Calculated properties

HfO2 [Pca21], W on Hf's site, net spin 1 μB at charge -3 and 0 μB at charge -4 by HSE -> transition level ε(4−/3−) measured from the VBM 5.44 eV, transition level ε(4−/3−) measured down from the CBM 0.65 eV
Ba-doped polar orthorhombic Hf$_{0.5}$Zr$_{0.5}$O$_{2}$ (Pca2₁) with Ba on 3.12% of cation sites and charge-compensating vacancies on 1.56% of O sites, clamped to the polar phase's (111) plane at 0% biaxial strain, in its own lowest orientation, one quasi-random Zr16Hf15BaO63 cell by HSE06 on r²SCAN+rVV10 geometries (remark: not checked against measurements) -> top of the occupied states relative to that of the polar orthorhombic Pca2_1 film, anion-aligned 0.00 eV, conduction-band offset relative to the polar Pca21 film (anion-aligned) 0.00 eV